Simulation summary

Q: What does HSE06 give for interstitial C in BN in F-43m (charge -1, 1 unpaired electron) (remark: from a small supercell, whose images affect the defect strongly)?
A: The on-site spring constant k<sub>min</sub> of carbon in the most compliant direction is 14.0 eV/Å², the middle eigenvalue of the on-site force-constant matrix of C is 64.8 eV/Å² and the on-site spring constant k<sub>max</sub> of carbon in the direction of greatest stiffness is 82.7 eV/Å².